Computed values

With r2SCAN+rVV10, we obtain for Pca2₁ Hf$_{0.5}$Zr$_{0.5}$O$_{2}$ with 12.5% Gd on cation sites, compensated by vacancies on 3.12% of O sites (Hf$_{14}$Zr$_{14}$Gd$_{4}$O$_{62}$ SQS supercell, one configuration, matched to the polar phase's (001) plane at +2% biaxial strain, own lowest-energy orientation) a mean Bader charge of Gd of 2.21 e, a mean Bader charge of Hf of 2.72 e, a mean Bader charge of Zr of 2.68 e and a mean Bader charge of O of -1.36 e.